ordered In₀.₂₅Ga₀.₇₅Sb (P4̄3m), neutral point defect Sb_Ga, supercell size: 32 atoms / DFT-r2SCAN / mean outward shift of the defect site's first shell of neighbours 0.264 Å / largest shift of a host atom 0.269 Å